DFT results

We ran r²SCAN+U on monoclinic Fe₂O(PO₄) (space group C2/c, #15) and found that its highest phonon frequency is 1149 cm-1, its highest longitudinal phonon frequency at gamma is 1096 cm-1, its mean phonon frequency is 438 cm-1, its Debye temperature of the mean phonon frequency is 840 K, its widest phonon gap is 372 cm-1 and its zero point energy is 81.5 meV/atom. We ran r2SCAN on cubic RbSm₃F₁₀ (rubidium samarium fluoride) (space group Fm-3m, #225) and found that its highest phonon frequency is 529 cm-1, its highest longitudinal phonon frequency at gamma is 529 cm-1, its mean phonon frequency is 233 cm-1, its Debye temperature of the mean phonon frequency is 447 K, its widest phonon gap is 67 cm-1 and its zero point energy is 43.3 meV/atom.